According to r2SCAN, the (010) surface of TiW3 [Immm] has an E_vac − EF of 4.77 eV.
At the r2SCAN level, hexagonal Sc₄GeN₃(101̄0) surface [P6₃/mmc] shows an E_vac − EF of 2.81 eV.